| Compound | System | Method | Remark | Result |
|---|---|---|---|---|
| amorphous CaMgSi2O6 | one H2 molecule, at one cell's bottleneck, in a ring of 4 Ca, 1 Mg, 1 Si and 6 O atoms, centred 1.93 Å from the nearest atom of the undisturbed glass, closest contact H to O 2.01 Å | r²SCAN on r²SCAN+rVV10 geometries | not checked against measurements; a learned potential made the glass | permeation barrier (highest point on the lowest-barrier path through the glass, relative to the free gas) 0.90 eV; bottleneck energy of the easiest diffusion path through the glass, relative to the most stable site 0.83 eV |
| Al2O3 (amorphous, surface OH: 7.2 nm⁻²) | band of the bend of OH bonded to two Al (the 3rd highest in wavenumber of 3 such; one mode per cell) at the reacting site before the step O-H* + HfCl4 → O-HfCl3* + HCl, slab model with a cell area of 1.1 nm² | rev-vdW-DF2 | not checked against measurements; one small patch, and a learned potential made the glass; other bonds also changed, which the equation doesn't show; less sure, as it couples to atoms that were held | integrated IR absorption intensity per cell, polarised along the surface normal 2.7 km/mol |
| CH2OH adsorbed on Ir(111) with a precoverage of 3.9 CO nm⁻² | periodic surface cell of 1.03 square nanometres | RPBE//rev-vdW-DF2 | the same calculation in rev-vdW-DF2 missed its lab check on clean surfaces | formation energy (gas-phase references: CH4, H2O, H2) 1.93 eV; ΔE_ads relative to the clean surface (positive = weaker adsorption) 0.32 eV |
| diamond cubic Si | platinum-zinc pair (PtSi–ZnSi), charge -1, spin 1/2, about Cs symmetry, nucleus: Si with 4 Si at 2.35 to 2.36 Å, 5.9 Å from the atom with the most spin, mean of 2 alike | DD-PBE0 on HSE06 geometries | sensitive to the k-mesh | Voronoi atomic spin population ρ 0.027 electrons |